## BaSr2Pd (Cmcm)
r²SCAN+rVV10 results
intraband plasma frequency: 1.85 eV
vF,rms: 3.29 ×10⁵ m/s
ρλ: 50.7 ×10⁻¹⁶ Ω m²
smallest intraband plasma frequency: 1.73 eV
maximum plasma energy ħω_p: 1.97 eV
ρ × λ (best axis): 44.8 ×10⁻¹⁶ Ω m²

## Sr2NiP2 (C2/m)
r2SCAN results
intraband plasma frequency: 2.27 eV
vF,rms: 3.30 ×10⁵ m/s
ρλ: 35.3 ×10⁻¹⁶ Ω m²
smallest intraband plasma frequency: 0.74 eV
maximum plasma energy ħω_p: 3.59 eV
ρ × λ (best axis): 16.1 ×10⁻¹⁶ Ω m²

## CaAu5Ga2 (Immm)
r2SCAN results
intraband plasma frequency: 5.62 eV
vF,rms: 8.36 ×10⁵ m/s
ρλ: 13.5 ×10⁻¹⁶ Ω m²
smallest intraband plasma frequency: 5.38 eV
maximum plasma energy ħω_p: 5.97 eV
ρ × λ (best axis): 11.5 ×10⁻¹⁶ Ω m²

## Ca3Pd4Al4 (I-43m)
r2SCAN results
intraband plasma frequency: 3.67 eV
vF,rms: 4.83 ×10⁵ m/s
ρλ: 18.5 ×10⁻¹⁶ Ω m²

## Sr2PtAgN (P4/mmm)
r2SCAN results
intraband plasma frequency: 3.91 eV
vF,rms: 6.10 ×10⁵ m/s
ρλ: 20.4 ×10⁻¹⁶ Ω m²
smallest intraband plasma frequency: 3.22 eV
maximum plasma energy ħω_p: 4.99 eV
ρ × λ (best axis): 12.3 ×10⁻¹⁶ Ω m²

## Ti3NiIr2In2Ga (Amm2)
r2SCAN results
intraband plasma frequency: 1.49 eV
vF,rms: 2.61 ×10⁵ m/s
ρλ: 59.3 ×10⁻¹⁶ Ω m²
smallest intraband plasma frequency: 1.00 eV
maximum plasma energy ħω_p: 2.08 eV
ρ × λ (best axis): 32.1 ×10⁻¹⁶ Ω m²

## SrIrAl9 (P63/mmc)
r2SCAN results
intraband plasma frequency: 3.86 eV
vF,rms: 5.54 ×10⁵ m/s
ρλ: 20.6 ×10⁻¹⁶ Ω m²
smallest intraband plasma frequency: 3.76 eV
maximum plasma energy ħω_p: 4.06 eV
ρ × λ (best axis): 18.3 ×10⁻¹⁶ Ω m²

## SrAg3Rh4O12 (Im-3)
r2SCAN results
intraband plasma frequency: 1.11 eV
vF,rms: 1.25 ×10⁵ m/s
ρλ: 52.5 ×10⁻¹⁶ Ω m²
transport spin polarization: -59 %

## ScZrZn2 (P4/mmm)
r2SCAN results
intraband plasma frequency: 3.39 eV
vF,rms: 3.57 ×10⁵ m/s
ρλ: 17.6 ×10⁻¹⁶ Ω m²
smallest intraband plasma frequency: 3.04 eV
maximum plasma energy ħω_p: 3.55 eV
ρ × λ (best axis): 16.6 ×10⁻¹⁶ Ω m²

## Mg8Cu2Zn (Immm)
r2SCAN results
intraband plasma frequency: 5.64 eV
vF,rms: 9.32 ×10⁵ m/s
ρλ: 15.5 ×10⁻¹⁶ Ω m²
smallest intraband plasma frequency: 5.12 eV
maximum plasma energy ħω_p: 6.22 eV
ρ × λ (best axis): 13.1 ×10⁻¹⁶ Ω m²

## CaNiPdAl5 (Imm2)
r2SCAN results
intraband plasma frequency: 4.85 eV
vF,rms: 7.15 ×10⁵ m/s
ρλ: 16.0 ×10⁻¹⁶ Ω m²
smallest intraband plasma frequency: 4.55 eV
maximum plasma energy ħω_p: 5.38 eV
ρ × λ (best axis): 13.3 ×10⁻¹⁶ Ω m²

## GdMgIn (P-62m)
r2SCAN results
intraband plasma frequency: 1.24 eV
vF,rms: 3.30 ×10⁵ m/s
ρλ: 111 ×10⁻¹⁶ Ω m²
smallest intraband plasma frequency: 0.90 eV
maximum plasma energy ħω_p: 1.73 eV
ρ × λ (best axis): 60.9 ×10⁻¹⁶ Ω m²

## CaPd2Al (Pmmn)
r2SCAN results
intraband plasma frequency: 4.80 eV
vF,rms: 7.69 ×10⁵ m/s
ρλ: 17.4 ×10⁻¹⁶ Ω m²
smallest intraband plasma frequency: 2.66 eV
maximum plasma energy ħω_p: 5.71 eV
ρ × λ (best axis): 13.1 ×10⁻¹⁶ Ω m²

## BaPt6Ga4 (P-6m2)
r2SCAN results
intraband plasma frequency: 3.85 eV
vF,rms: 4.46 ×10⁵ m/s
ρλ: 17.1 ×10⁻¹⁶ Ω m²
smallest intraband plasma frequency: 3.74 eV
maximum plasma energy ħω_p: 3.91 eV
ρ × λ (best axis): 16.9 ×10⁻¹⁶ Ω m²

## Mg2Co3Ga4 (Fmmm)
r2SCAN results
intraband plasma frequency: 3.37 eV
vF,rms: 4.41 ×10⁵ m/s
ρλ: 20.9 ×10⁻¹⁶ Ω m²
smallest intraband plasma frequency: 2.84 eV
maximum plasma energy ħω_p: 4.02 eV
ρ × λ (best axis): 15.7 ×10⁻¹⁶ Ω m²

## Mg2Zn15Ga2 (R-3m)
r2SCAN results
intraband plasma frequency: 5.46 eV
vF,rms: 8.54 ×10⁵ m/s
ρλ: 15.1 ×10⁻¹⁶ Ω m²
smallest intraband plasma frequency: 5.38 eV
maximum plasma energy ħω_p: 5.63 eV
ρ × λ (best axis): 14.4 ×10⁻¹⁶ Ω m²

## Nb2W (Fmmm)
r2SCAN results
intraband plasma frequency: 7.71 eV
vF,rms: 6.35 ×10⁵ m/s
ρλ: 5.88 ×10⁻¹⁶ Ω m²
smallest intraband plasma frequency: 7.30 eV
maximum plasma energy ħω_p: 8.34 eV
ρ × λ (best axis): 5.26 ×10⁻¹⁶ Ω m²

## YPd4 (Imma)
r2SCAN results
intraband plasma frequency: 3.92 eV
vF,rms: 4.55 ×10⁵ m/s
ρλ: 16.7 ×10⁻¹⁶ Ω m²
smallest intraband plasma frequency: 2.95 eV
maximum plasma energy ħω_p: 4.81 eV
ρ × λ (best axis): 10.9 ×10⁻¹⁶ Ω m²

## Mn3CrTe4 (P-3m1)
r2SCAN results
intraband plasma frequency: 1.28 eV
vF,rms: 1.63 ×10⁵ m/s
ρλ: 55.1 ×10⁻¹⁶ Ω m²
smallest intraband plasma frequency: 1.15 eV
maximum plasma energy ħω_p: 1.34 eV
ρ × λ (best axis): 49.3 ×10⁻¹⁶ Ω m²

## Mn3Ni3As2P (P-62m)
r2SCAN results
intraband plasma frequency: 2.61 eV
vF,rms: 3.10 ×10⁵ m/s
ρλ: 23.6 ×10⁻¹⁶ Ω m²
smallest intraband plasma frequency: 1.91 eV
maximum plasma energy ħω_p: 3.63 eV
ρ × λ (best axis): 12.9 ×10⁻¹⁶ Ω m²

## Ti2AlN (R-3m)
r2SCAN results
intraband plasma frequency: 3.70 eV
vF,rms: 3.99 ×10⁵ m/s
ρλ: 15.7 ×10⁻¹⁶ Ω m²
smallest intraband plasma frequency: 3.66 eV
maximum plasma energy ħω_p: 3.78 eV
ρ × λ (best axis): 14.8 ×10⁻¹⁶ Ω m²

## V4W4Mo3 (I4/mmm)
r2SCAN results
intraband plasma frequency: 6.43 eV
vF,rms: 6.85 ×10⁵ m/s
ρλ: 8.91 ×10⁻¹⁶ Ω m²
smallest intraband plasma frequency: 5.64 eV
maximum plasma energy ħω_p: 6.80 eV
ρ × λ (best axis): 7.98 ×10⁻¹⁶ Ω m²

## TiVSi (Pnma)
r2SCAN results
intraband plasma frequency: 3.35 eV
vF,rms: 3.18 ×10⁵ m/s
ρλ: 14.8 ×10⁻¹⁶ Ω m²
smallest intraband plasma frequency: 2.60 eV
maximum plasma energy ħω_p: 4.15 eV
ρ × λ (best axis): 9.62 ×10⁻¹⁶ Ω m²

## La2AuSi2 (C2/m)
r2SCAN results
intraband plasma frequency: 1.70 eV
vF,rms: 2.43 ×10⁵ m/s
ρλ: 46.7 ×10⁻¹⁶ Ω m²
smallest intraband plasma frequency: 1.62 eV
maximum plasma energy ħω_p: 1.75 eV
ρ × λ (best axis): 40.5 ×10⁻¹⁶ Ω m²